Relaxed structures from a DFT study of Na on In's site in InP (F-43m)

They can include metastable forms, forms that only their symmetry keeps from distorting, and reference structures, such as a clean host or a free molecule. Many lattices were held, and may come from another functional. Learned potentials proposed many of the starting structures, and made any amorphous part.

A supercell with the defect (107 In, 1 Na and 108 P atoms, charge -2), relaxed in r2SCAN:
216
Lattice="0 0 17.7201 0 17.7203 0 -17.7203 0 0" pbc="T T T"
In -14.716 2.949 -0.002
In -8.867 2.957 0.003
In -11.814 5.9 0
In -5.903 5.902 0.002
In -8.863 8.862 0.001
In -2.952 8.857 0.001
In -5.909 11.818 -0.002
In -0.002 11.82 0.002
In -2.949 14.763 -0.001
P -16.247 1.477 1.46
P -10.307 1.476 1.506
P -4.431 1.48 1.476
P -7.38 4.433 1.48
P -1.474 4.428 1.474
P -13.291 4.459 1.508
P -16.246 7.385 1.476
P -10.335 7.385 1.48
P -4.428 7.381 1.48
P -13.288 10.337 1.476
P -7.384 10.338 1.478
P -1.479 10.333 1.479
P -16.241 13.26 1.506
P -10.34 13.294 1.475
P -4.433 13.288 1.48
P -13.291 16.244 1.458
P -7.383 16.242 1.475
P -1.507 16.242 1.507
In -14.767 0.001 2.929
In -17.71 2.941 2.939
In -11.811 2.955 2.948
In -2.949 5.901 2.949
In -8.866 11.82 2.948
In -11.828 14.781 2.938
In 0 14.763 2.948
In -8.844 0 2.969
In -2.969 0.002 2.968
In -5.904 2.955 2.951
In -14.769 5.922 2.967
In -8.858 5.906 2.954
In -11.814 8.864 2.951
In -5.906 8.858 2.953
In -0.002 8.858 2.953
In -14.767 11.798 2.971
In -2.953 11.813 2.952
In -5.909 14.768 2.951
P -13.293 1.477 4.425
P -7.373 1.484 4.44
P -1.476 1.479 4.431
P -16.246 4.429 4.43
P -10.335 4.433 4.433
P -4.428 4.432 4.43
P -13.285 7.392 4.439
P -7.382 7.384 4.432
P -1.479 7.381 4.43
P -16.25 10.327 4.44
P -10.335 10.339 4.429
P -4.431 10.337 4.431
P -13.287 13.291 4.431
P -7.384 13.289 4.429
P -1.48 13.288 4.433
P -16.241 16.245 4.424
P -10.338 16.241 4.429
P -4.439 16.238 4.439
In -17.715 0 5.905
In -11.82 -0.002 5.904
In -5.904 0.003 5.908
In -14.768 2.951 5.908
In -8.861 2.957 5.908
In -2.95 2.954 5.905
In -11.813 5.905 5.909
In -5.906 5.905 5.907
In -0.003 5.902 5.904
In -14.766 8.861 5.908
In -8.862 8.861 5.905
In -2.954 8.858 5.906
In -11.812 11.816 5.905
In -5.908 11.815 5.907
In 0 11.818 5.908
In -14.767 14.771 5.906
In -8.865 14.765 5.903
In -2.951 14.767 5.909
P -16.242 1.475 7.389
P -10.338 1.479 7.381
P -4.436 1.483 7.376
P -13.288 4.43 7.382
P -7.383 4.432 7.385
P -1.478 4.431 7.382
P -16.249 7.39 7.375
P -10.335 7.383 7.384
P -4.43 7.383 7.383
P -13.284 10.329 7.375
P -7.383 10.335 7.383
P -1.478 10.337 7.384
P -16.246 13.292 7.383
P -10.335 13.287 7.38
P -4.429 13.288 7.383
P -13.293 16.245 7.389
P -7.375 16.238 7.375
P -1.475 16.242 7.383
In -8.846 0.001 8.846
In -2.966 -0.001 8.848
In -14.767 5.919 8.849
In -14.768 11.801 8.846
In -14.766 0.001 8.887
In -11.826 2.944 8.873
In -5.906 2.956 8.863
In -0.002 2.955 8.868
In -8.864 5.902 8.864
In -2.953 5.904 8.86
In -11.814 8.858 8.864
In -5.905 8.86 8.861
In -0.001 8.861 8.863
In -8.861 11.816 8.86
In -2.95 11.819 8.865
In -17.708 14.779 8.874
In -11.813 14.764 8.864
In -5.903 14.765 8.864
P -7.381 1.479 10.338
P -1.501 1.473 10.312
P -10.338 4.428 10.338
P -4.431 4.432 10.336
P -16.241 4.454 10.313
P -13.287 7.383 10.338
P -7.384 7.383 10.335
P -1.478 7.383 10.336
P -16.245 10.336 10.338
P -10.334 10.334 10.334
P -4.429 10.337 10.335
P -13.291 13.262 10.309
P -7.38 13.287 10.334
P -1.475 13.293 10.339
P -10.308 16.243 10.308
P -4.429 16.24 10.338
P -13.287 1.479 10.355
P -16.245 16.243 10.354
In -17.708 0.053 11.827
In -14.821 2.94 11.827
In -8.873 2.944 11.826
In -2.946 2.954 11.812
In -11.826 5.891 11.826
In -5.908 5.905 11.812
In 0.002 5.897 11.815
In -14.765 8.858 11.819
In -8.864 8.857 11.813
In -2.951 8.862 11.813
In -17.711 11.827 11.825
In -11.812 11.818 11.811
In -5.905 11.816 11.811
In -14.714 14.776 11.82
In -8.864 14.764 11.812
In -2.939 14.78 11.828
In -11.82 17.666 11.82
In -5.904 17.719 11.82
P -16.267 1.5 13.269
P -10.355 1.48 13.288
P -4.424 1.475 13.293
P -13.289 4.412 13.29
P -7.382 4.43 13.288
P -1.501 4.453 13.293
P -16.241 7.377 13.293
P -10.338 7.383 13.287
P -4.436 7.389 13.285
P -13.292 10.342 13.292
P -7.375 10.328 13.284
P -1.477 10.336 13.288
P -16.244 13.307 13.288
P -10.309 13.262 13.29
P -4.431 13.29 13.286
P -13.256 16.209 13.254
P -7.389 16.246 13.292
P -1.458 16.243 13.29
In -17.709 2.941 14.717
In -11.821 14.776 14.712
In -8.886 0.001 14.766
In -2.927 0 14.767
In -11.822 2.946 14.821
In -5.907 2.95 14.767
In -14.767 5.88 14.769
In -8.846 5.921 14.768
In -2.963 5.917 14.767
In -17.716 8.86 14.764
In -11.819 8.858 14.764
In -5.905 8.86 14.763
In -14.769 11.836 14.768
In -8.846 11.8 14.767
In -2.97 11.797 14.766
In -17.715 14.77 14.819
In -5.907 14.771 14.765
Na -14.756 17.708 14.782
P -7.389 1.476 16.242
P -1.458 1.477 16.246
P -16.245 4.412 16.247
P -4.429 4.428 16.246
P -10.309 4.458 16.243
P -13.293 7.378 16.242
P -7.373 7.392 16.249
P -1.476 7.384 16.245
P -16.243 10.34 16.242
P -10.339 10.336 16.245
P -4.44 10.327 16.25
P -13.29 13.309 16.243
P -7.384 13.292 16.245
P -1.507 13.259 16.241
P -10.356 16.243 16.244
P -4.424 16.245 16.24
P -13.255 1.516 16.284
P -16.285 16.205 16.281
In -5.905 0 17.715
In -11.819 0.055 17.715
In -2.939 2.941 17.709
In -17.708 5.894 17.708
In -14.765 8.861 17.715
In -11.827 11.829 17.709
In -14.821 14.773 17.713
In -8.875 14.78 17.707
In -17.716 17.665 17.715
